Calculated properties

Within hybrid DFT (HSE06), Na3Tl2NiO6 (C2/m) is found to have a calculated band-gap energy of 2.1 eV.

Sc2ZrCu4Si4 (Immm) was studied in DFT (r2SCAN), where its G equals 93.8 GPa, its Young's modulus of elasticity equals 230 GPa, its Poisson's ratio equals 0.22, its density ρ equals 5.58 g/cm3, its incompressibility K equals 138 GPa and its universal anisotropy index A^U equals 0.10.

NiMn3Cr2(PO4)6 (P1) was studied in r²SCAN+U, where its average Bader charge of Ni equals 1.47 e, its average Bader charge of Mn equals 2.01 e, its average Bader charge of Cr equals 2.00 e, its average Bader charge of P equals 3.89 e and its average Bader charge of O equals -1.45 e.

Ni7AlAs2Te2 (I4/mmm) was studied in DFT (r2SCAN), where its number of 3d electrons per nickel atom in filled states equals 8.9, its mean energy of the filled nickel 3d states measured from the Fermi level equals -2.10 eV, its number of 3p electrons per aluminum atom in filled states equals 2.5, its mean energy of the filled aluminum 3p states measured from the Fermi level equals -4.01 eV, its number of 4s electrons per arsenic atom in filled states equals 1.7 and its mean energy of the filled arsenic 4s states measured from the Fermi level equals -11.52 eV.